Simulation summary

r²SCAN gives the (10-11) surface of Ag4Al (R-3m) (10.0 Å film) an E_vac − E_F of 4.11 eV.
PBEsol gives a (001) film of TiNiSi2 (about 10 Å thick (on the ordered crystal's own axes)) an E_vac − E_F of 3.65 eV.
PBEsol gives the (1 0 0) face of AgCuAl (Imm2, #44) (7.6-Å-thick slab) an E_vac − E_F of 4.24 eV.
MS2 gives a (101̄0) thin film of SnCu (ca. 7 Å thick, outermost tin exchanged for bismuth) an E_vac − E_F of 4.51 eV.
r²SCAN gives the (112̄0) face of Hf₂CN (R3̄m, #166) (4.8-Å-thick slab) an E_vac − E_F of 3.40 eV.
PBE predicts that the (1 1 0) face of Mo₅As₄ (I4/m, #87) (13.5-Å-thick slab) has an E_vac − E_F of 4.10 eV.
PBE gives the (0 0 1) face of fcc Ir (11.6-Å-thick slab) an E_vac − E_F of 5.55 eV. Measurements on it find a work function of 5.67 eV (fcc, single crystal, (001) face).
rev-vdW-DF2 predicts that the (1 1 0) face of Nb₂Mo₃ (I4/mmm, #139) (4.5-Å-thick slab) has an E_vac − E_F of 4.55 eV.
LDA gives the (001) surface of FeSb2 (Pnnm) (7.8 Å film) (remark: doubtful) an E_vac − E_F of 4.57 eV.
PBEsol predicts that a (100) thin film of NaFeAs (thickness t ≈ 14 Å (ordered-cell indices), Pb substitution at the outermost As sites) (remark: doubtful: the cells may be in different spin or electronic states, so their differences needn't come from the stated change) has an E_vac − E_F of 3.46 eV.
WC predicts that the (0 0 1) face of W₂Mo (I4/mmm, #139) (18.9-Å-thick slab) has an E_vac − E_F of 4.18 eV.
LDA predicts that the (1 1 0) face of NaCl-type ScS (9.1-Å-thick slab) has an E_vac − E_F of 3.34 eV.
RPBE predicts that Ge_Te (q = 0) (next to 3 Bi and 3 Sb) in a sheet of GeBiSbTe₄ (28-atom supercell) (remark: doubtful) has an E_vac − E_F of 4.56 eV.
PBE predicts that the (1 1 0) face of Fe₂CoPd (P4/mmm, #123) (7.8-Å-thick slab) has an E_vac − E_F of 4.62 eV.
PBE gives the (001) surface of Fe2TeO6 (P42/mnm) (4.5 Å film) (remark: not the ground state) an E_vac − E_F of 5.68 eV.
PBEsol gives the (0 1 0) face of PtPdGe₂ (Pmn2₁, #31) (11.6-Å-thick slab) an E_vac − E_F of 4.68 eV.